DFT results

r2SCAN+D4 predicts that BiTe₂ in P3̄m1 has a highest plasma frequency of any direction of 8.11 eV, a resistivity times mean free path of 9.8 10⁻¹⁶ Ω m², a resistivity times mean free path, along the best axis of 8.3 10⁻¹⁶ Ω m² and a resistivity times mean free path, along the worst axis of 10.8 10⁻¹⁶ Ω m².

r2SCAN+rVV10 gives zinc silicon diarsenide (ZnSiAs₂) in P4̄2c a magnetic moment of 0.00 μB per atom.

r2SCAN meta-GGA gives orthorhombic silver indium disulfide (210) a surface energy of 0.46 J/m².

HSE06 hybrid DFT gives BaF₆IrLi in P3̄1c a calculated least direct gap of 4.72 eV.

r2SCAN meta-GGA gives AsIr₂Sb₅ (010) in C2/m a surface energy of 0.96 J/m².

r2SCAN+rVV10 predicts that MgGeAs2 in I-42d has a calculated band gap of 1.26 eV.

r2SCAN meta-GGA predicts that AlAu₄Pt₂ in I4/mmm has a magnetic moment of 0.00 μB per atom.

r2SCAN meta-GGA predicts that CaTiO3 in R-3 has a density of 3.73 g/cm³, an energy above competing phases of 49 meV/atom and a cohesive energy of 6.46 eV/atom. Experiment gives CaTiO3 (perovskite, Pnma) a density of 3.98 g/cm³.

r2SCAN meta-GGA gives VW in Pm3̄m a magnetic moment of 0.00 μB per atom.

DD-r2SCANH with spin-orbit coupling gives tetragonal lead(II) titanate an excess of the least direct gap over the band gap by DD-r2SCANH of 0.78 eV.

r2SCAN meta-GGA gives Al₇Si in Fm3̄m a magnetic moment of 0.00 μB per atom.

r2SCAN meta-GGA gives CCdHf₂ in P6₃/mmc a magnetic moment of 0.00 μB per atom.